L12 Cu3Pt / MEAM (force field) / mixing energy relative to Pt and Cu in the Fm-3m structure: -111.4 meV per atom